First-principles data

Formula & Space group & Case & Functional & Remark & Highest optical phonon frequency at Γ [cm-1] \\
\hline
CdSe & P3_121, #152 & - & Stillinger-Weber (force field) & doubtful; without LO-TO splitting & 209 \\
RuAl2 & I4/mmm & +1.5% uniaxial strain along [001] & r²SCAN & without LO-TO splitting & 447 \\
K3SbTe4 & I-43m, #217 & - & r²SCAN & without LO-TO splitting & 188 \\
ZrNbSn & I4/mmm, #139 & - & MACE-MPA-0 (machine-learned potential) & without LO-TO splitting & 211 \\
ScAlN2 & P4/mmm & at 3 GPa & r²SCAN & without LO-TO splitting & 666 \\
FeGaGe & F-43m, #216 & - & SevenNet-l3i5 (machine-learned potential) & without LO-TO splitting & 194 \\
Ga3Al2PAs4 & R3m, #160 & with the lattice vectors of In3Al2PAs4 & PBEsol & without LO-TO splitting & 325 \\
Cs3ReO4 & I-42m & - & MACE-MPA-0 (machine-learned potential) & without LO-TO splitting & 785 \\